Si host + 2 B + 1 Pt − 1 Si (q = −2, config. 580952) was studied in DFT-r2SCAN, where its E − E_initial equals 0.12 eV.